crystal; space group; case; functional; remark; result
hydrogenated amorphous silicon carbonitride (SiCN:H) with 21% H (modelled as Si46N32C26H28); -; one CO molecule, at one cell's lowest site, centred 2.65 Å from the nearest atom of the undisturbed glass, closest contact C to H 2.53 Å; PBE0-D3(BJ) on r²SCAN+rVV10 geometries; "not checked against measurements; the glass is a bond-switching model; for the intact gas, which may also react with the glass"; incorporation energy relative to the isolated gas species (negative if bound) -0.33 eV
4H-silicon carbide; P6₃mc, no. 186; interstitial fluorine paired with a substitutional aluminum impurity at the silicon site, polytype 4H, total charge Q = 0, local symmetry Cs; r2SCAN; -; "F-C bond distance at the defect site 1.454 Å; Al-F bond distance at the defect site 1.724 Å; total spin moment m_spin 0 μB"
the gas-phase dissociative electron attachment e⁻ + HfCl2(OEt) → HfCl(OEt)⁻ + Cl; -; -; B2GP-PLYP-D3(BJ)//ωB97X-D3(BJ); not checked against measurements; Eth (thermochemical, 0 K) 4.42 eV
gas-phase dissociative electron attachment e⁻ + GeMe2(OH)2 → GeMe(OH)2⁻ + CH3; -; -; ωB97M-V//ωB97X-D3(BJ); not checked against measurements; Eth (thermochemical, 0 K) 1.53 eV
Zn+V co-substituted rocksalt AlN (cation-site fractions: 8.33% Zn, 4.17% V); -; fully relaxed Al₄₂Zn₄V₂N₄₈ supercell, one special quasi-random structure; HSE06 on r²SCAN+rVV10 geometries; the same calculation in r2SCAN+rVV10 missed its lab check; total energy difference with respect to the wurtzite phase 350.8 meV per formula unit
noncentrosymmetric orthorhombic Pca2₁ polymorph of HfO₂; -; εxx = εyy = +3% referred to the polar phase's (111) plane, this phase's own lowest-energy orientation; LDA; not checked against measurements; relative energy with respect to the ferroelectric Pca2_1 film 0.0 meV per formula unit
Au₂TiAl; Fm-3m, no. 225; -; r²SCAN with spin–orbit coupling; "not checked against measurements; the lattice has imaginary phonons at 295 K in one or more functionals"; ρλ at constant λ 13.6 ×10⁻¹⁶ Ω m²
P21/c Hf₀.₅Zr₀.₅O₂ with 6.25% of the cations replaced by Lu, charge-balanced by O vacancies at 1.56% site concentration; -; film constrained in plane to the (001) net of the polar phase, biaxially strained by 0%, own lowest-energy orientation, alloy modeled by one Hf₁₅Zr₁₅Lu₂O₆₃ SQS; r2SCAN; not checked against measurements; "mean strain-clamped static permittivity, electronic plus ionic 18.6; static ε^S33 in the film frame, long axis along the normal and twofold axis in the plane 15.8; mean optical dielectric constant 4.66; lowest principal clamped static permittivity ε^S 15.5; ε2^S (static, ε1^S ≤ ε2^S ≤ ε3^S, principal values) 20.1; maximum principal static dielectric constant, strain-clamped 20.2"
gas-phase reaction e + SiF₂ClBr → SiFClBr + F⁺ + 2e; -; -; B2GP-PLYP-D3(BJ)//ωB97X-D3(BJ); not checked against measurements; Eth (thermochemical, 0 K) 23.98 eV
tetragonal (P42/nmc) ZrO₂:Sc with Sc at a cation-site fraction of 12.5% and compensating V_O at an O-site fraction of 3.12%; -; fully relaxed Zr₂₈Sc₄O₆₂ supercell, one special quasi-random structure; LDA; "the same calculation in r2SCAN+rVV10 missed its lab check; the polar phase is strongly distorted"; relative energy (polar Pca2_1 phase = 0) -29.6 meV per formula unit
polar dissociation of an isolated WH₂F₃ molecule to WH₂F₂⁺ and F⁻ by electron impact; -; -; CCSD(T)//ωB97X-D3(BJ); not checked against measurements; Eth (thermochemical, 0 K) 9.66 eV
gas-phase reaction SiMe3(NC4H8) → SiMe3 + NC4H8; -; NC4H8: pyrrolidino; a collision-limit estimate on ωB97M(2)//PBE0-D3(BJ); not checked against measurements; "log10(k∞,max/s⁻¹) at 200 °C -24.6; log10(k∞,max/s⁻¹) at 300 °C -16.8; log10(k∞,max/s⁻¹) at 400 °C -11.4"
thermal ALD of Al3Ta on Al-terminated Al3Ta(110) from TaCl5, then AlCl3, then H2; -; doses: 10 Pa for 2 s then 100 Pa for 10 s then 100 Pa for 10 s, with 5 s purges; a mean-field microkinetic model on optB88-vdW//rev-vdW-DF2 (worse than guessing on published processes); "this model missed its lab check; saturation is unsure, as dense layers rebuild the surface; no growth of Al3Ta; that may be false, as this functional puts deposition too far uphill"; "net Al deposition per ALD cycle at 100 °C 0.00 atoms/nm²; net Ta deposition per ALD cycle at 100 °C 0.00 atoms/nm²; net Al deposition per ALD cycle at 200 °C 0.00 atoms/nm²; net Ta deposition per ALD cycle at 200 °C 0.00 atoms/nm²; net Al deposition per ALD cycle at 300 °C 0.00 atoms/nm²; net Ta deposition per ALD cycle at 300 °C 0.00 atoms/nm²"
the reaction cyclo[C(C(CH2)2)CH(O)CHC(CH2)CHCH]* + O* → cyclo[C(C(CH2)2)CH(O)CHC(CH)CHCH]* + OH* on Ru(0001); -; -; optB88-vdW//rev-vdW-DF2; not checked against measurements; energy change of the surface reaction, each species adsorbed on its own 1.25 eV
reaction MoF₄(g) → MoF₃(g) + F(g); -; -; r²SCAN-D4//ωB97X-D3(BJ); not checked against measurements; bond dissociation energy at 0 K 4.70 eV
gas-phase reaction RuHBr2 → RuBr + HBr; -; -; transition-state theory on ωB97M-V//PBE0-D3(BJ); "not checked against measurements; the saddle lies below the separated products; unsure, as CCSD(T) disagrees; spin-orbit coupling is treated only roughly"; "log10 of the high-pressure-limit rate constant in s⁻¹ at 200 °C -4.3; log10 of the high-pressure-limit rate constant in s⁻¹ at 300 °C -0.7; log10 of the high-pressure-limit rate constant in s⁻¹ at 400 °C 1.9"
additional zinc atom in the amorphous TiO₂ matrix; -; total charge +2, EF halfway between the band edges, sample mean over cells with the metal at each cell's lowest-energy site; r2SCAN; "not checked against measurements; a learned potential made the glass"; "solution energy with respect to elemental bulk Zn -2.76 eV; E_sol (ref. free Zn atom) -4.24 eV"
aqueous cleavage of the Si-Si bond of Si(NH2)3-SiH3 (a cluster model of silicon-rich nitride) by HF; -; 3 added explicit waters, c(etchant) = 1 mol/L, along the associative path; DLPNO-CCSD(T)/CBS//B3LYP-D4 plus ωB97M-V/SMD solvation; this method missed its lab check; "Gibbs free energy of the third intermediate (adduct) relative to the separated reactants at 25 °C -52.2 kJ mol⁻¹; free energy ΔG at 25 °C of transition state 4 (formation of the Si-F bond) relative to the free reactants -5.2 kJ mol⁻¹; Gibbs free energy of the fourth intermediate (adduct) relative to the separated reactants at 25 °C -47.9 kJ mol⁻¹; Gibbs energy of the fifth transition state relative to the separated reactants (Si-Si breaks, 25 °C) -6.9 kJ/mol; Gibbs energy of the fifth intermediate relative to the separated reactants (with the bond broken and a new group on the center, 25 °C) -56.1 kJ/mol; Gibbs energy of the sixth transition state relative to the separated reactants (H transfer, 25 °C) -47.7 kJ/mol"
Zn+Si co-substituted rocksalt GaN (cation-site fractions: 16.7% Zn, 16.7% Si); -; fully relaxed Ga₃₂Zn₈Si₈N₄₈ supercell, one special quasi-random structure; r2SCAN; not checked against measurements; a lattice parameter 4.199 Å
Cl interstitial in amorphous In-Ga-O (In:Ga = 1:2); -; EF at the CBM, referenced to ½Cl₂; HSE06 (relaxed in HSE06); "a learned potential made the glass; not checked against measurements"; standard deviation of the formation energy over sites, charge state -1 0.17 eV
gaseous Hf(CH2tBu)Cl3; -; name: trichloro(neopentyl)hafnium; r²SCAN-D4//ωB97X-D3(BJ); not checked against measurements; "ionisation energy (vertical) 9.35 eV; IP_ad (cation rearranges during geometry optimization) 8.53 eV; VEA 0.29 eV; adiabatic electron affinity 0.79 eV; negative-ion vertical detachment energy 1.83 eV"
clean TiN(100) surface; -; "surface Ti atom (bonded to 5 N, and to O of the adsorbate; 0.1 Å below the adsorbate-free surface's top heavy atom) beside intact adsorbed AlMe2(OiPr), surface concentration Γ = 0.86 nm⁻²"; PBEsol ΔSCF on r²SCAN+rVV10 geometries; its lab check passed, but had no case like this; Ti 2p3/2 core-level shift with respect to the substrate line 0.16 eV
gas-phase dissociative electron attachment e⁻ + InMe2(NEt2) → InMe2 + NEt2⁻; -; -; PBE0-D3(BJ)//ωB97X-D3(BJ); not checked against measurements; Eth (thermochemical, 0 K) 1.92 eV
rutile TiO₂ with 2.6 substitutions per nm² (2 Br for one O) on its originally clean (110) facet; -; reaction O(surface) + 2 HBr(g) → 2 Br(surface) + H2O(g), lateral cell area of 1.15 nm²; (RPA+rSE)@PBEsol//r²SCAN+rVV10; "not checked against measurements; a rebuilt layer, which a real surface needn't reach; rSE may overbind here; sensitive to the slab's thickness"; mean ΔE_rxn from zero up to this coverage -1.33 eV